Simulation summary

formula; symmetry; case; theory; calculated band gap [eV]
MnFeTe2; P-3m1; +1% uniaxial strain along [0001], other dimensions held; DFT (LDA); 0.00
perovskite RbMnF3; Pm-3m; -; DFT-r2SCAN; 3.80